Within r2SCAN+rVV10, SiAsH (No. 156) is found to have a net magnetic moment μ of 0.00 μB/atom.
Within r2SCAN+U, vanadium antimonate (VSbO4) (No. 109) is found to have a cell volume per atom of 11.0 Å3/atom.